SevenNet-0 (machine-learned potential) predicts that Mg2TiTaN4 (P2/m) has a shear modulus (Hill average) of 88.52 GPa, a Young's modulus (Hill average) of 228.1 GPa, a Poisson's ratio (Hill average) of 0.288, a longitudinal speed of sound in a polycrystal of 6.668 km/s, a transverse speed of sound in a polycrystal of 3.637 km/s and an elastic Debye temperature of 554.3 K. PET-OMAD-S (machine-learned potential) predicts that TiMo2Ru3 (P4/mmm) has a shear modulus (Hill average) of 98.73 GPa, a Young's modulus (Hill average) of 263.1 GPa, an elastic constant C11 of 440.0 GPa, an elastic constant C12 of 122.4 GPa, an elastic constant C13 of 218.4 GPa and an elastic constant C33 of 358.8 GPa.